{"compound": "Sn2CGe", "space_group": "P3m1", "system": "(11-20) surface, 5.9 Å film", "method": "GGA-PBE", "remark": "doubtful", "near-Fermi-level density of states (DOS, window half-width ≈ 0.2 eV) [states/eV per atom]": 0.281}
{"compound": "Hf3TiC2N2", "space_group": "P4mm", "system": "(110) surface, 11.4 Å film", "method": "GGA-PBEsol", "near-Fermi-level density of states (DOS, window half-width ≈ 0.2 eV) [states/eV per atom]": 0.227}